First-principles data

Within HSE12s, InGaSSe2 [Cc] is found to have a volume of 26.7 Å³/atom.

Ca$_3$Pt$_2$Au [P4/mmm] was studied in MACE-MPA-0 (machine-learned potential) (remark: without LO-TO splitting), where its top optical phonon equals 216 cm-1.

Within optB86b-vdW, NbAu$_2$ [P6/mmm] (at 4 GPa) is found to have a calculated band gap of 0.00 eV.

Within DFT-r2SCAN, Rb2CdF2I2 [I4/mmm] is found to have a lattice constant a of 4.815 Å, a lattice constant c of 17.39 Å, a density of 4.738 g/cm³, a mean distance to the nearest neighbour of 2.707 Å, a shortest distance from Rb to its first shell of neighbours of 3.011 Å and a longest distance from Rb to its first shell of neighbours of 3.011 Å.

Within PET-OMAD-S (machine-learned potential), Y$_2$CuGa [Fm$\bar{3}$m] is found to have a lowest optical phonon at the zone centre (negative if imaginary) of 72.86 cm⁻¹.

Within PET-OMat-S (machine-learned potential), sodium nickel oxide [P2$_1$/c] (+3% shear strain between [100] and [010]) is found to have a lowest optical phonon at the zone centre (negative if imaginary) of 127.2 cm⁻¹.

Within DFT-PBEsol, Ti$_2$Ru$_3$IrAl$_2$ [I$\bar{4}$m2] is found to have an elastic constant C33 of 396.3 GPa, an elastic constant C44 of 109.8 GPa, a Poisson's ratio (Hill average) of 0.290, a longitudinal speed of sound in a polycrystal of 6.322 km/s, a transverse speed of sound in a polycrystal of 3.439 km/s and an elastic Debye temperature of 477.4 K.

half-Heusler HfPtGe (at 5 GPa) was studied in PET-OMat-S (machine-learned potential), where its volume equals 19.0 Å³/atom.

Y$_5$C [R$\bar{3}$m] (on the lattice of La5C) was studied in r²SCAN+D3(BJ), where its mean distance to the nearest neighbour equals 3.114 Å and its mean distance from the Y site to its first shell of neighbours equals 3.527 Å.

brownmillerite Sr$_2$In$_2$O$_5$ [Ima2] (-0.8% uniaxial strain along [100]) was studied in DSH, where its calculated smallest direct gap equals 3.629 eV.

Within WC, La2NbAsO8 [I-4m2] is found to have an energy of formation of -2.73 eV/atom.

Within TM, Nb$_2$Pt [I4/mcm] is found to have a density of states within about 0.2 eV of the Fermi level of 0.907 states/eV per atom.